crystal	space group	case	method	remark	substitutional energy [eV]
HfRuCoAl	F-43m, no. 216	Zn replacing Al, 1/8 substitution	MS-PBEl	doubtful: it includes the strain energy of another functional's geometry	1.6
Co2AlSi2	P-3m1	Zr substituting for Al, 1 in 9	r²SCAN	-	1.1
EuBrI	Pnma	Cl substituting for Br, 1 in 8	r²SCAN	-	-0.5
In₃B₂As₄Sb	P1, no. 1	Ge replacing As (site 2 of 4), 1/16 substitution	HSE06	doubtful: it includes the strain energy of another functional's geometry	1.4
Ga₇Te₁₀	R32, no. 155	Au replacing Te (site 2 of 5), 1/20 substitution	HSE06	doubtful: it includes the strain energy of another functional's geometry	1.5
ZnTe	P6422	Ge substituting for Zn, 1 in 12	SevenNet-0+D3(BJ) (machine-learned potential)	doubtful	0.4
TaCoNiAl	F-43m	Nb substituting for Ta, 1 in 8	PET-OMat-S (machine-learned potential)	-	0.2
BaZnSe2	P42/m	In substituting for Zn, 1 in 8	SevenNet-0 (machine-learned potential)	-	0.4
Sr₂AuZn₃	Fmmm, no. 69	Cd replacing Zn (site 2 of 2), 1/18 substitution	r²SCAN+D3(BJ)-ATM	-	0.0
Hf5Si4	P41212	Sb substituting for Si (site 1 of 2), 1 in 16	HSE06	doubtful: it includes the strain energy of another functional's geometry	1.1
W₃MoS₇Te	P3m1, no. 156	Bi replacing Te, 1/4 substitution	r²SCAN+rVV10	-	1.4
Ag₆InSn	P-6m2, no. 187	Bi replacing Sn, 1/6 substitution	r²SCAN+SOC	doubtful: it includes the strain energy of another functional's geometry	0.4
Zr₄NiCu	I422, no. 97	Hf replacing Zr, 1/16 substitution	r²SCAN	-	0.0
Cd₄GeSe₆	Cc, no. 9	Ga replacing Cd (site 2 of 4), 1/16 substitution	r²SCAN+D3(BJ)	doubtful: it includes the strain energy of another functional's geometry	1.1
theta-CuGa₂	-	Ni replacing Cu, 1/8 substitution	LDA	doubtful: it includes the strain energy of another functional's geometry	-0.8
Ba2V3O9	P21	Mo substituting for V (site 2 of 3), 1 in 6	r²SCAN	doubtful	1.8
PtPd₅	P-6m2, no. 187	Cd replacing Pd (site 2 of 3), 1/45 substitution	r²SCAN+rVV10	doubtful: it includes the strain energy of another functional's geometry	-1.3
β-ZrSi	-	Zn replacing Si, 1/12 substitution	AM05	doubtful: it includes the strain energy of another functional's geometry	1.1
Cs₂PtP₂	C2/c, no. 15	Se replacing P, 1/12 substitution	PBEsol	-	-0.1
FeVO₄	Pnc2, no. 30	Pb replacing Fe, 1/4 substitution	r²SCAN	not the ground state	2.1
Sr2Pd4Zn5	Fmmm	Mg substituting for Zn (site 3 of 3), 1 in 15	r²SCAN+rVV10	-	0.4
A15 V₃Co	-	Fe replacing vanadium, 1/24 substitution	r²SCAN	-	0.9
greenockite (CdS)	-	Ir replacing Cd, 1/18 substitution	PBEsol	-	3.6
TiW₂	Fd-3m, no. 227	Hf replacing Ti, 1/8 substitution	r²SCAN	-	-0.6
Ba₄PdP₂	I-42d, no. 122	Cu replacing Pd, 1/4 substitution	HSE06	doubtful: it includes the strain energy of another functional's geometry	1.7
LaAuGe	P-6m2, no. 187	In replacing Ge, 1/12 substitution	vdW-DF-cx	doubtful: it includes the strain energy of another functional's geometry	0.6
Y₂CSe	P6₃/mmc, no. 194	Sb replacing Se, 1/8 substitution	rev-vdW-DF2	doubtful: it includes the strain energy of another functional's geometry	3.0
CaBi₂O₄	C2/m, no. 12	Mg replacing Bi, 1/8 substitution	PBEsol	-	-0.8
VSiTe	P4/nmm, no. 129	I replacing Te, 1/8 substitution	rVV10	-	-0.1
W₃SnS₄Se₄	Pm, no. 6	P replacing S (site 1 of 4), 1/8 substitution	r²SCAN	doubtful: it includes the strain energy of another functional's geometry	1.6
rhombohedral perovskite LaCuO₃	-	Y replacing La, 1/8 substitution	PET-OMAD-S (machine-learned potential)	-	-2.5
TiRuIrSn	I-4m2, no. 119	Bi replacing Sn, 1/8 substitution	AM05	doubtful: it includes the strain energy of another functional's geometry	1.7